DFT results

| Crystal | Symmetry | Case | Method | Stiffness of the softest long-wavelength acoustic wave (at 22.5% tensile strain) [GPa] |
|---|---|---|---|---|
| MoS2 | P6_3/mmc | 2H, uniaxial tensile stress along [10-10] | r2SCAN+rVV10 | 4.5 |